r2SCAN meta-GGA predicts that Ni1 Pt1 Sr2 Zn6 (Fm-3m) has a reflectance dip wavelength of 540 nm and a reflectance at the dip of 38 %.

r2SCAN+rVV10 predicts that Sb2 Y1 (C2/m) has a reflectance dip wavelength of 520 nm and a reflectance at the dip of 41 %.

r2SCAN meta-GGA predicts that Ca1 La3 Ni8 (R3m) has a reflectance dip wavelength of 570 nm and a reflectance at the dip of 52 %.

r2SCAN meta-GGA predicts that CaIrZnGe2 (I-4m2) has a reflectance dip wavelength of 610 nm and a reflectance at the dip of 37 %.

r2SCAN meta-GGA predicts that Au1 Ca4 N2 Sn1 (Amm2) has a reflectance dip wavelength of 630 nm and a reflectance at the dip of 29 %.

r2SCAN meta-GGA predicts that Ba1 La3 Ru1 (C2/m) has a reflectance dip wavelength of 500 nm and a reflectance at the dip of 50 %.

r2SCAN+U predicts that Ca1 Fe1 O4 Sr1 (I4mm) has a reflectance dip wavelength of 720 nm and a reflectance at the dip of 10 %.

r2SCAN meta-GGA predicts that Rh2CuInB (P4/mmm) has a reflectance dip wavelength of 620 nm and a reflectance at the dip of 43 %.

r2SCAN meta-GGA gives Al1 Si3 Y3 (Cmcm) a reflectance dip wavelength of 460 nm and a reflectance at the dip of 46 %.

r2SCAN meta-GGA gives Hf1 Pd2 Zn1 (P4/mmm) a reflectance dip wavelength of 400 nm and a reflectance at the dip of 33 %.

r2SCAN meta-GGA gives Fe2 Sc1 Zr1 (Fm-3m) a reflectance dip wavelength of 420 nm and a reflectance at the dip of 46 %.

r2SCAN meta-GGA gives Hf5Ru4Ag (P4/mmm) a reflectance dip wavelength of 440 nm and a reflectance at the dip of 43 %.

r2SCAN meta-GGA predicts that BaLaZn2Ge2 (P-3m1) has a reflectance dip wavelength of 480 nm and a reflectance at the dip of 38 %.

r2SCAN+rVV10 predicts that SnTe2 (P-3m1) has a reflectance dip wavelength of 450 nm and a reflectance at the dip of 32 %.

r2SCAN meta-GGA gives SrIn2Ga (Amm2) a reflectance dip wavelength of 740 nm and a reflectance at the dip of 59 %.

r2SCAN meta-GGA gives In2 Pd3 Pt1 Y2 (P3m1) a reflectance dip wavelength of 390 nm and a reflectance at the dip of 37 %.

r2SCAN meta-GGA gives Sr2HfPd3Sb4 (P-4m2) a reflectance dip wavelength of 520 nm and a reflectance at the dip of 36 %.

r2SCAN meta-GGA gives ScAgZn14 (Amm2) a reflectance dip wavelength of 600 nm and a reflectance at the dip of 73 %.

r2SCAN meta-GGA predicts that Al4 Si3 Sr2 Zn1 (P-4m2) has a reflectance dip wavelength of 660 nm and a reflectance at the dip of 54 %.

r2SCAN meta-GGA predicts that Ca3 N2 Sn3 Sr4 (Cmmm) has a reflectance dip wavelength of 400 nm and a reflectance at the dip of 36 %.

r2SCAN meta-GGA gives ordered Ba0.2Sr0.8Mg (P4/mmm) a reflectance dip wavelength of 720 nm and a reflectance at the dip of 51 %.

r2SCAN meta-GGA gives PaSi2 (P6/mmm) a reflectance dip wavelength of 560 nm and a reflectance at the dip of 43 %.

r2SCAN meta-GGA predicts that La1 P1 Sc1 (P4/nmm) has a reflectance dip wavelength of 430 nm and a reflectance at the dip of 30 %.

r2SCAN meta-GGA gives Cd1 H1 Pd3 (Pm-3m) a reflectance dip wavelength of 600 nm and a reflectance at the dip of 51 %.

r2SCAN+rVV10 gives Ga2 Hg3 I2 (P2/m) a reflectance dip wavelength of 500 nm and a reflectance at the dip of 30 %.

r2SCAN+rVV10 predicts that Cl1 La4 P2 Se1 (P2/m) has a reflectance dip wavelength of 610 nm and a reflectance at the dip of 7 %.

r2SCAN meta-GGA predicts that Zn23 Zr6 (Fm-3m) has a reflectance dip wavelength of 410 nm and a reflectance at the dip of 48 %.

r2SCAN meta-GGA gives Au1 O2 Zr2 (I4/mmm) a reflectance dip wavelength of 450 nm and a reflectance at the dip of 18 %.

r2SCAN meta-GGA predicts that Al1 Cu2 Ru1 Sc4 (R-3m) has a reflectance dip wavelength of 690 nm and a reflectance at the dip of 43 %.

r2SCAN meta-GGA predicts that Pt2Mo-type MoNi2 has a reflectance dip wavelength of 650 nm and a reflectance at the dip of 59 %.

r2SCAN meta-GGA predicts that Ag4 Mg1 Sn3 Sr2 (P-4m2) has a reflectance dip wavelength of 400 nm and a reflectance at the dip of 42 %.

r2SCAN meta-GGA predicts that Nb1 Pd1 Ru1 (C2/m) has a reflectance dip wavelength of 470 nm and a reflectance at the dip of 59 %.